Calculations on triclinic ordered Si₀.₇₅Ge₀.₂₅O₂ [P1, triclinic] with DFT-LDA (remark: doubtful: it includes the strain energy of another functional's geometry) yield an energy of mixing from GeO2 and SiO2 in the C2 structure of 8.021 meV/atom.